First-principles data

Calculations on an O atom (bonded to 2 Ga and 1 Zn at 1.81 to 1.93 Å) in non-crystalline InGaZnO<sub>4</sub> formed by cooling at 270 kelvin per picosecond (sample 8, generated by quenching, no defect introduced) with r²SCAN (remark: such values missed their lab check; a learned potential made the glass) yield a ¹⁷O C_Q of 5.71 MHz and a η (EFG) of 0.57. With HSE06 on r²SCAN geometries, we obtain for an O atom (bonded to 4 In; 2.88 Å from the defect) at an O vacancy holding one H (charge +1; as H on metal; the missing O was bonded to 3 In and 1 Ga; nearest metals Ga at 1.8 Å, In at 2.3 Å, In at 2.4 Å, Ga at 3.2 Å and In at 3.3 Å) in a-InGaO (In:Ga = 1:1) (remark: such values missed their lab check; a learned potential made the glass) a ¹⁷O C_Q of 2.97 MHz.